Calculated properties

## SrPtP6 (C2/m)
r2SCAN results
density: 4.467 g/cm³
mean distance to the nearest neighbour: 2.358 Å
lattice constant a: 8.331 Å
lattice constant b: 8.033 Å
lattice constant c: 6.213 Å
β of the conventional cell: 123.1 °

## Li2SiSe3 (Cmc21)
r2SCAN results
density: 3.359 g/cm³
mean distance to the nearest neighbour: 2.344 Å
lattice constant a: 12.21 Å
lattice constant b: 7.110 Å
lattice constant c: 6.353 Å
mean distance from the Li site to its 4 nearest neighbours: 2.565 Å

## YPd5Se (P4/mmm)
r2SCAN results
density: 9.575 g/cm³
mean distance to the nearest neighbour: 2.663 Å
lattice constant a: 4.123 Å
lattice constant c: 7.141 Å
mean distance from the Se site to its 8 nearest neighbours: 2.568 Å

## cristobalite-type germanium(IV) oxide (P4₁2₁2, No. 92)
PBEsol results
density: 3.899 g/cm³
mean distance to the nearest neighbour: 1.753 Å
lattice constant a: 4.981 Å
mean distance from the Ge site to its 4 nearest neighbours: 1.754 Å
lab value: a = 4.99, c = 7.06 Å (α-cristobalite type); GeO2 (amorphous): density 3.62 g/cm³

## Na5InF8 (C2/m)
HSE06 results
density: 3.001 g/cm³
mean distance to the nearest neighbour: 2.139 Å
lattice constant a: 11.45 Å
lattice constant b: 6.611 Å
lattice constant c: 6.762 Å
β of the conventional cell: 124.3 °

## YFeTl₅ (I4/mmm, No. 139)
PBEsol results
density: 11.64 g/cm³
mean distance to the nearest neighbour: 2.923 Å
lattice constant a: 6.599 Å
lattice constant c: 15.29 Å
mean distance from the Tl site to its first shell of neighbours: 3.199 Å

## Ti5N4 (I4/m)
r2SCAN results
density: 5.169 g/cm³
mean distance to the nearest neighbour: 2.032 Å
lattice constant a: 6.678 Å
lattice constant c: 4.255 Å
mean distance from the Ti site to its first shell of neighbours: 2.103 Å

## NbVZr₂Ti₄As₄ (Amm2, No. 38)
r2SCAN results
density: 6.689 g/cm³
mean distance to the nearest neighbour: 2.685 Å
lattice constant a: 5.323 Å
lattice constant b: 5.310 Å
lattice constant c: 14.36 Å
mean distance from the V site to its 5 nearest neighbours: 2.728 Å

## Ta₂MoIr₈Ni (P3m1, No. 156)
r2SCAN results
density: 18.63 g/cm³
mean distance to the nearest neighbour: 2.568 Å
lattice constant a: 5.148 Å
lattice constant c: 7.976 Å
mean distance from the Ir site to its first shell of neighbours: 2.784 Å

## ordered Mg₀.₅Cd₀.₅ (R-3m, No. 166)
PBEsol results
density: 5.338 g/cm³
mean distance to the nearest neighbour: 3.015 Å
lattice constant a: 3.214 Å
lattice constant c: 14.26 Å
shortest distance from Cd to another atom: 3.015 Å

## SrPt₂Zn₃ (Cmcm, No. 63)
r2SCAN results
density: 9.834 g/cm³
mean distance to the nearest neighbour: 2.650 Å
lattice constant a: 9.902 Å
lattice constant b: 8.218 Å
lattice constant c: 5.594 Å
shortest distance from Pt to another atom: 2.539 Å

## Ga₄N₂PAs (P3m1, No. 156), P3m1 ordering, 10% unlike pairs
r2SCAN results
density: 5.317 g/cm³
mean distance to the nearest neighbour: 2.103 Å
lattice constant a: 3.560 Å
lattice constant c: 23.50 Å

## CaGd₃Cd₁₂ (P-6m2, No. 187)
PBEsol results
density: 8.411 g/cm³
mean distance to the nearest neighbour: 3.079 Å
lattice constant a: 6.570 Å
lattice constant c: 9.827 Å
mean distance from the Ca site to its 12 nearest neighbours: 3.222 Å

## MnBSn (P2₁/m, No. 11)
r2SCAN results
density: 7.888 g/cm³
mean distance to the nearest neighbour: 2.093 Å
lattice constant a: 4.585 Å
lattice constant b: 3.088 Å
lattice constant c: 5.540 Å
β of the conventional cell: 98.06 °

## Pu2C3-type diyttrium tricarbide, under uniaxial strain of +2.4% in the [001] direction
r2SCAN results
density: 4.997 g/cm³
mean distance to the nearest neighbour: 1.797 Å
shortest distance from C to its first shell of neighbours: 1.329 Å
longest distance from C to its first shell of neighbours: 1.341 Å
mean transverse strain: -0.437 %
lab value: Y2C3 (Pu2C3 type, I-43d): density 5.09 g/cm³ (X-ray density; prepared at 70 kbar, 1300 C, X-ray diffraction)

## T1-phase NaNbO3 (Cmcm)
PBEsol results
density: 4.624 g/cm³
mean distance to the nearest neighbour: 2.074 Å
lattice constant a: 7.721 Å
lattice constant b: 7.806 Å
lattice constant c: 7.812 Å
mean distance from the Nb site to its 6 nearest neighbours: 1.978 Å
lab value: NaNbO3 (orthorhombic, Pbcm): density 4.55 g/cm³

## Ba2IrCuZn4 (Amm2)
r2SCAN results
density: 7.206 g/cm³
mean distance to the nearest neighbour: 2.691 Å
lattice constant a: 7.472 Å
lattice constant b: 4.198 Å
lattice constant c: 11.63 Å
mean distance from the Zn site to its 6 nearest neighbours: 2.639 Å

## IrPtCu₃Al₅ (P4mm, No. 99)
r2SCAN results
density: 8.867 g/cm³
mean distance to the nearest neighbour: 2.575 Å
lattice constant a: 3.026 Å
lattice constant c: 14.58 Å
mean distance from the Cu site to its 14 nearest neighbours: 2.744 Å

## In₈O₈Te₃S (P4/mmm, No. 123)
PBEsol results
density: 7.182 g/cm³
mean distance to the nearest neighbour: 2.388 Å
lattice constant a: 5.403 Å
lattice constant c: 11.58 Å
mean distance from the In site to its 4 nearest neighbours: 2.178 Å

## ZrSiC₂ (P3m1, No. 156)
r2SCAN results
density: 4.446 g/cm³
mean distance to the nearest neighbour: 1.966 Å
lattice constant a: 3.356 Å
lattice constant c: 27.44 Å
mean distance from the Zr site to its 4 nearest neighbours: 2.144 Å

## ZrNi2Cd5 (I4/mmm)
r2SCAN results
density: 8.927 g/cm³
mean distance to the nearest neighbour: 2.735 Å
lattice constant a: 4.569 Å
lattice constant c: 13.73 Å
mean distance from the Cd site to its first shell of neighbours: 3.002 Å

## La₆Sn₃N₂ (I4/mmm, No. 139)
r2SCAN results
density: 6.140 g/cm³
mean distance to the nearest neighbour: 2.710 Å
lattice constant a: 4.993 Å
lattice constant c: 26.42 Å
mean distance from the N site to its 5 nearest neighbours: 2.513 Å

## Hf2Te3OCl4 (Cm)
HSE06+D3 results
density: 5.678 g/cm³
mean distance to the nearest neighbour: 2.414 Å
lattice constant a: 6.418 Å
lattice constant b: 11.99 Å
lattice constant c: 7.222 Å
β of the conventional cell: 109.1 °

## BaAg2Bi4 (Cmmm)
r2SCAN+D3(BJ) results
density: 9.389 g/cm³
mean distance to the nearest neighbour: 2.990 Å
lattice constant a: 4.714 Å
lattice constant b: 19.08 Å
lattice constant c: 4.676 Å
mean distance from the Ag site to its 5 nearest neighbours: 2.922 Å

## MgMn₃Se₂Te₂ (P3m1, No. 156)
r2SCAN results
density: 4.269 g/cm³
mean distance to the nearest neighbour: 2.632 Å
lattice constant a: 4.374 Å
lattice constant c: 14.14 Å
mean distance from the Mn site to its 4 nearest neighbours: 2.646 Å

## SrAu₂GeS₂Se₂ (P1, No. 1)
HSE06 results
density: 5.742 g/cm³
mean distance to the nearest neighbour: 2.396 Å
lattice constant a: 6.434 Å
lattice constant b: 7.589 Å
lattice constant c: 9.205 Å

## SrSnSe₃ (Pm-3m, No. 221)
r2SCAN results
density: 5.007 g/cm³
mean distance to the nearest neighbour: 2.857 Å
lattice constant a: 5.278 Å
mean distance from the Se site to its 2 nearest neighbours: 2.639 Å

## Y₂TaN₃O (Immm, No. 71)
r2SCAN results
density: 7.296 g/cm³
mean distance to the nearest neighbour: 2.062 Å
lattice constant a: 3.884 Å
lattice constant b: 3.984 Å
lattice constant c: 12.26 Å
mean distance from the Y site to its first shell of neighbours: 2.188 Å

## HfSiO₄ (hafnium(IV) silicate) (F-43m, No. 216)
HSE06 results
density: 3.264 g/cm³
mean distance to the nearest neighbour: 1.670 Å
lattice constant a: 8.196 Å
mean distance from the Hf site to its 4 nearest neighbours: 1.931 Å
lab value: HfSiO4 (hafnon (zircon type), I41/amd): density 6.97 g/cm³

## K₂ZrBr₅Cl (I4mm, No. 107)
HSE06 results
density: 3.285 g/cm³
mean distance to the nearest neighbour: 2.837 Å
lattice constant a: 7.622 Å
lattice constant c: 10.52 Å
mean distance from the K site to its 12 nearest neighbours: 3.781 Å

## ordered CuSn₀.₅Ge₀.₅S₃ (R3, No. 146)
r2SCAN+D3(BJ) results
density: 4.338 g/cm³
mean distance to the nearest neighbour: 2.236 Å
lattice constant a: 6.093 Å
lattice constant c: 18.25 Å
mean distance from the Cu site to its 3 nearest neighbours: 2.175 Å

## Fr₂As₃ (Fmmm, No. 69)
PBEsol results
density: 5.520 g/cm³
mean distance to the nearest neighbour: 2.946 Å
lattice constant a: 9.754 Å
lattice constant b: 10.50 Å
lattice constant c: 15.76 Å
mean distance from the As site to its 2 nearest neighbours: 2.396 Å